gaseous Al(OH) (name: hydroxoaluminium) was studied in G0W0@ωB97X-D3(BJ)//ωB97X-D3(BJ) (remark: not checked against measurements), where its EB of occupied level 2 (numbered from the HOMO, degenerate levels grouped) equals 12.2 eV, its EB of occupied level 3 (numbered from the HOMO, degenerate levels grouped) equals 18.2 eV and its EB of occupied level 4 (numbered from the HOMO, degenerate levels grouped) equals 30.5 eV.
gaseous SnH3(SH) (name: trihydrido(sulfanyl)tin) was studied in G0W0@ωB97X-D3(BJ)//ωB97X-D3(BJ) (remark: not checked against measurements), where its EB of occupied level 2 (numbered from the HOMO, degenerate levels grouped) equals 11.2 eV, its EB of occupied level 3 (numbered from the HOMO, degenerate levels grouped) equals 12.2 eV, its EB of occupied level 4 (numbered from the HOMO, degenerate levels grouped) equals 14.1 eV, its EB of occupied level 5 (numbered from the HOMO, degenerate levels grouped) equals 17.2 eV and its EB of occupied level 6 (numbered from the HOMO, degenerate levels grouped) equals 22.4 eV.
gaseous Zn(OSiMe3)2 (name: bis(trimethylsiloxo)zinc) was studied in G0W0@ωB97X-D3(BJ)//ωB97X-D3(BJ) (remark: not checked against measurements), where its EB of occupied level 2 (numbered from the HOMO, degenerate levels grouped) equals 10.3 eV, its EB of occupied level 3 (numbered from the HOMO, degenerate levels grouped) equals 10.5 eV, its EB of occupied level 4 (numbered from the HOMO, degenerate levels grouped) equals 11.8 eV, its EB of occupied level 5 (numbered from the HOMO, degenerate levels grouped) equals 12.2 eV, its EB of occupied level 6 (numbered from the HOMO, degenerate levels grouped) equals 12.8 eV and its EB of occupied level 7 (numbered from the HOMO, degenerate levels grouped) equals 13.1 eV.
Within G0W0@ωB97X-D3(BJ)//ωB97X-D3(BJ), gaseous GaMeI2 (name: diiodo(methyl)gallium) (remark: not checked against measurements) is found to have an EB of occupied level 2 (numbered from the HOMO, degenerate levels grouped) of 9.8 eV, an EB of occupied level 3 (numbered from the HOMO, degenerate levels grouped) of 9.8 eV, an EB of occupied level 4 (numbered from the HOMO, degenerate levels grouped) of 10.4 eV, an EB of occupied level 5 (numbered from the HOMO, degenerate levels grouped) of 11.1 eV, an EB of occupied level 6 (numbered from the HOMO, degenerate levels grouped) of 11.4 eV and an EB of occupied level 7 (numbered from the HOMO, degenerate levels grouped) of 14.5 eV.